{"compound": "orthorhombic Ba5 In2", "space_group": "Ibam", "method": "r²SCAN", "shortest Ba–In distance [angstrom]": 3.52}
{"compound": "tetragonal Ga7 La2 Ni1", "space_group": "P4mm", "method": "r²SCAN", "volume-normalised absorption cross-section of a small spherical particle in water over 400–700 nm [μm²/μm³]": 13, "volume-normalised absorption cross-section of a small spherical particle in water over 700–1350 nm [μm²/μm³]": 4.3}
{"compound": "Lu2CI2", "space_group": "P-3m1", "method": "r2SCAN+rVV10", "CBM effective mass [m_0]": 0.46}
{"compound": "tetragonal Ag2 Ca1 P2", "space_group": "I4/mmm", "method": "r²SCAN", "mean Bader atomic volume of calcium [Å^3]": 14.0, "mean Bader atomic volume of silver [Å^3]": 18.8, "mean Bader atomic volume of phosphorus [Å^3]": 21.9}
{"compound": "tetragonal Co1 In8 Sc2", "space_group": "P4/mmm", "method": "r²SCAN", "elastic stiffness C11 [GPa]": 129, "elastic stiffness C12 [GPa]": 44.9, "elastic stiffness C13 [GPa]": 48.2, "elastic stiffness C33 [GPa]": 125, "elastic stiffness C44 [GPa]": 27.7, "elastic stiffness C66 [GPa]": 35.2}
{"compound": "orthorhombic Ac1 Cl4 La3 O4", "space_group": "Pmm2", "method": "r²SCAN", "electron occupation of the 5f subshell per actinium atom": 0.4, "mean energy of the filled actinium 5f states measured from the valence band edge [eV]": -1.29, "electron occupation of the 2p subshell per oxygen atom": 4.7, "mean energy of the filled oxygen 2p states measured from the valence band edge [eV]": -0.99, "electron occupation of the 3p subshell per chlorine atom": 5.4, "mean energy of the filled chlorine 3p states measured from the valence band edge [eV]": -1.86}
{"compound": "rhombohedral Ac3 Bi1 O14 Sn4", "space_group": "R-3m", "method": "r2SCAN with spin–orbit coupling", "spin splitting of the valence band [meV]": 0.00, "linear spin-splitting coefficient for holes [eV Å]": 0.00, "conduction-band spin splitting [meV]": 0.00, "CB spin-splitting coefficient α [eV Å]": 0.00}
{"compound": "trigonal Bi2 Cl9 Cs1 Tl2", "space_group": "P-3m1", "method": "r2SCAN with spin–orbit coupling", "spin splitting of the valence band [meV]": 0.00, "linear spin-splitting coefficient for holes [eV Å]": 0.00, "conduction-band spin splitting [meV]": 0.00, "CB spin-splitting coefficient α [eV Å]": 0.00}
{"compound": "hexagonal Ba1 Cu1 P1", "space_group": "P63/mmc", "method": "r²SCAN", "⟨q_Bader⟩(Ba) [e]": 1.30, "⟨q_Bader⟩(Cu) [e]": -0.01, "⟨q_Bader⟩(P) [e]": -1.28}
{"compound": "trigonal C2 Hf3 Sc1 Sn2", "space_group": "P3m1", "method": "r²SCAN", "lightness (L*)": 76, "color coordinate a*": -2, "CIELAB b*": -1, "CIELAB chroma C*": 2}
{"compound": "orthorhombic Ca1 P1 Rh1 Sr1", "space_group": "Amm2", "method": "r²SCAN", "volume [Å3/atom]": 24.2}
{"compound": "monoclinic Cu1 F6 Pd1 Sr1", "space_group": "C2", "method": "r2SCAN+U", "magnetization M [Bohr magnetons per atom]": 0.33}